First-principles data

Compound; Symmetry; System; Method; Remark; Result
LaCuW2O8(10-1) surface; #2; -; DFT (r2SCAN); -; surface energy 0.5 J/m²
Y2ScN3; #164; -; a fit to the RPA's screening (on r²SCAN's bands); -; inverse range of the screening 1.42 Å⁻¹
LaLuO3; Pnma; -; DD-r²SCANH with spin-orbit coupling; -; excess of the least direct gap over the band gap by DD-r2SCANH 0.09 eV
Ca2Pd2Si; C2/c; -; r²SCAN+rVV10; -; "elongation of the equilibrium shape 1.07; flatness of the equilibrium shape 1.05; share of the equilibrium shape on its main form of face 19 %; mean surface energy of the equilibrium shape 1.114 J/m²; formation energy of a 5 nm particle -0.609 eV per atom; sphericity of the equilibrium shape 0.96"
Sr2CaTi3O9; #123; -; hybrid DFT (HSE06); -; calculated band gap 3.4 eV
perovskite NaMgF3(010) surface; #62; -; r²SCAN+rVV10; -; surface energy 0.8 J/m²
Pd2CdIn2; P-3m1; -; DFT (r2SCAN); -; energy of formation -0.5 eV per atom
CsLaP2S6; #14; -; DFT (r2SCAN); -; volume 27 Å³ per atom
RuW23N48; #21; -; DFT (r2SCAN); -; calculated band gap 0.4 eV
PtICl(10-2) surface; #2; -; r²SCAN+rVV10; -; surface energy 0.2 J/m²
Ca3LaP3; #198; -; DFT (r2SCAN); -; "density 3.38 g/cm³; energy above competing phases -6 meV/atom; cohesive energy 4.39 eV/atom"
CdGa2SnAs4; #121; -; r²SCAN+rVV10; -; "density 5.54 g/cm³; energy above competing phases 24 meV/atom; cohesive energy 3.17 eV/atom"
Na2GeTeO6; #146; -; hybrid DFT (HSE06); -; "calculated least direct gap 5.18 eV; calculated band gap with spin-orbit coupling 5.04 eV; density 4.72 g/cm³; energy above competing phases -39 meV/atom"
Sr2PdIn3; Cm; -; DFT (r2SCAN); -; "shear modulus 21 GPa; Young's modulus 56 GPa"
LuSi2; I4/mmm; (110) surface; DFT (r2SCAN); -; adsorption energy of whole NH3 in r2SCAN -1.13 eV
Sr2ZnP2; Cmc21; (001) surface; r²SCAN+rVV10; may be polar; surface energy 1.0 J/m²
Cu10Cd3Zn2Sn5S20; #5; -; DFT (r2SCAN); -; calculated band gap 0.3 eV
Ca3Pd2Al9(100) surface; #71; -; r²SCAN+rVV10; -; work function 4.0 eV
Zr4BC3; #221; -; DFT (r2SCAN); -; "density 6.36 g/cm³; cohesive energy 7.32 eV/atom; states at Fermi level 0.248 per eV per atom"
Li15Sn4(110) surface; #220; -; RPBE; -; "adsorption energy of H by RPBE -0.49 eV; adsorption energy of OH by RPBE -2.08 eV; adsorption energy of H less that of OH by RPBE 1.60 eV"
SrGaAlTe4; #23; -; r²SCAN+rVV10; -; energy of formation -0.9 eV per atom
DyCuAl3; #107; -; DFT (r2SCAN); -; energy of formation -0.5 eV per atom
1T-SnSe2; P-3m1; -; r²SCAN+rVV10; -; "barrier to sliding 2.19 meV/Å²; barrier to sliding, at the harder gap if there are two 2.19 meV/Å²"
TaGe(210) surface; #198; -; DFT (r2SCAN); -; work function 4.6 eV